With r²SCAN molecular dynamics, we obtain for one impact of a neutral 25 eV Ar atom on α-cristobalite SiO₂(101), 4.9 ≡Si–OH per nm² (incident along the normal, aimed at a point 0.1 Å from the highest Si atom, on a line that passes 0.87 Å from O at the top and 1.68 Å from H 0.1 Å above the top, slab at 0 K, depths below the host's highest atom, negative above it) (remark: the total energy wasn't well conserved; one trajectory, not a mean) a potential energy gained by the system at time 1.2 fs of 0.00 eV, a potential energy gained by the system at time 7.1 fs of 0.16 eV, a potential energy gained by the system at time 13 fs of 1.57 eV, a potential energy gained by the system at time 20.4 fs of 6.62 eV, a potential energy gained by the system at time 28.4 fs of 4.40 eV and a potential energy gained by the system at time 39.4 fs of 10.54 eV. With r²SCAN molecular dynamics, we obtain for the recoil ejection of HfF from the surface of fluorinated m-HfO₂ (001) slab, 7.6 bridging F/nm², then 0.9/nm² O each exchanged for 2 F (16.03 eV recoil of HfF as a whole along the outward surface normal, with 3 Hf-O and 3 Hf-F bonds to the surface and Hf 1.70 Å below the highest atom, 1.06 nm² cell, 0 K, single trajectory) (remark: may be off, as the trajectory didn't conserve energy well) a potential energy gained by the system at time 140.45 fs of 8.83 eV, a potential energy gained by the system at time 171.56 fs of 9.18 eV, a potential energy gained by the system at time 201.56 fs of 10.25 eV, a potential energy gained by the system at time 231.56 fs of 10.57 eV, a potential energy gained by the system at time 266.17 fs of 9.69 eV and a potential energy gained by the system at time 303.17 fs of 10.17 eV. Calculations on one impact of a neutral 75 eV Ar atom on Si(100)-(2×1) surface with all dimers doubly occupied by F (one per dimer atom) (impinging normally, impact parameters 1.31 Å (Si, 2.5 Å below the top) and 0.63 Å (Si, 3.9 Å below the top), slab 0 K, depth below the host's uppermost atom, negative if above) with r²SCAN molecular dynamics (remark: one trajectory, not a mean) yield a potential energy gained by the system at time 21.3 fs of 2.12 eV, a potential energy gained by the system at time 24.8 fs of 4.65 eV, a potential energy gained by the system at time 39.1 fs of 32.95 eV, a potential energy gained by the system at time 44.2 fs of 18.37 eV, a potential energy gained by the system at time 208.9 fs of 23.98 eV and a potential energy gained by the system at time 349.6 fs of 20.55 eV. Calculations on the recoil ejection of Se from the surface of single WSe₂ sheet (one run with a 7.022 eV kick on the outermost Se, 3-fold Se-W bonded to the surface, 50° from the outward normal at a random open azimuth, 1.51 nm² surface cell at 0 K) with r²SCAN molecular dynamics yield a potential energy gained by the system at time 21.75 fs of 2.37 eV, a potential energy gained by the system at time 52.2 fs of 5.23 eV, a potential energy gained by the system at time 91.16 fs of 5.85 eV, a potential energy gained by the system at time 127.16 fs of 6.04 eV, a potential energy gained by the system at time 175.16 fs of 5.96 eV and a potential energy gained by the system at time 217.16 fs of 5.74 eV.